* surface reaction SiH₃N(CH₃)₂* → N(CH₃)₂* + SiH₃* over Si-terminated C54-phase TiSi₂(111) pre-covered by 1.7 adsorbed C₆H₆ per square nanometre, simulation cell of 1.82 nm² in the surface plane: harmonic transition-state theory on optB88-vdW//rev-vdW-DF2 (remark: the same calculation in rev-vdW-DF2 missed its lab check on clean surfaces' barriers; the barrier may be too high, as the path starts above the reactants' lowest state; any barrier to entering the layer is left out; may be too fast, as any rise to the separated fragments isn't counted) log10 of the reactive sticking probability at 300 °C, assuming no blocking by the layer -0.1
* reaction NiCp(NO)* → Ni(NO)* + (Cp)* on Ni-terminated δ-Ni2Si(100) (axes b < a < c) precovered with 7.6 H per nm², simulation cell of 1.05 nm² in the surface plane: harmonic transition-state theory on r²SCAN+rVV10//rev-vdW-DF2 (remark: the same calculation in rev-vdW-DF2 missed its lab check on clean surfaces' barriers; the barrier may be too high, as the path starts above the reactants' lowest state; the layer rearranges into a higher form than its reference, and a lower one may exist; may be too fast, as any rise to the separated fragments isn't counted) log10 of the reactive sticking probability at 300 °C, assuming no blocking by the layer 0.0